Calculated properties

PET-OMat-S (machine-learned potential) run on Mo4TaNb [Cmmm], +1.5% shear deformation between [100] and [001] (remark: without LO-TO splitting) finished: highest Γ-point phonon frequency = 258 1/cm
PET-OMat-S (machine-learned potential) run on ZrRhCoAl [F-43m] (remark: not the ground state) finished: formation energy from the elements = -0.73 eV/atom
r2SCAN run on SnPd2La [R-3m] finished: ρλ figure of merit for basal-plane transport = 10.07 10⁻¹⁶ Ω m², ρ × λ parallel to the c axis = 17.65 10⁻¹⁶ Ω m²
LDA run on AlLiTe2O8 [C2/m], using the LiAlSe2O8 cell parameters finished: calculated bandgap energy = 1.24 eV